DFT results

W diffusion by exchange with a vacancy in hexagonal niobium(III) nitride (NbN) (P-6m2, no. 187) (occupying the Nb lattice site, associated with a missing Nb atom) was studied in DFT-r2SCAN (remark: not checked against measurements), where its solute-vacancy binding energy (positive if they attract) equals 0.11 eV.